Computed values

Compound; Case; Functional; Remark; Isotropic hyperfine interaction with the oxygen-17 nucleus [MHz]; ¹⁷O dipolar hyperfine coupling T (A∥ = a_iso + 2T) [MHz]; ¹⁷O quadrupole coupling constant [MHz]; Integrated spin magnetization in the atom's Voronoi volume [electrons]
monoclinic HfO2; Cu_i-N_O pair, charge -1, spin 1/2, on the O site with 4 Hf at a mean 2.20 Å, about C1 symmetry, nucleus: O with 4 Hf at 2.06 to 2.34 Å and 1 Cu at 2.24 Å, 2.24 Å from the atom with the most spin; DD-PBE0 on HSE06 geometries; this charge is never the stable one; -42.9; -9.48; 1.20; 0.069